Computed values

reaction iPr-amd* → CH3CH(CH3)NCCH3* + CH3CH(CH3)N* on Co/Si-terminated CoSi2(110), iPr-amd: N,N'-diisopropylacetamidinate by RPBE//rev-vdW-DF2 (remark: not checked against measurements) -> reaction energy E_rxn, non-interacting separate adsorbates -1.10 eV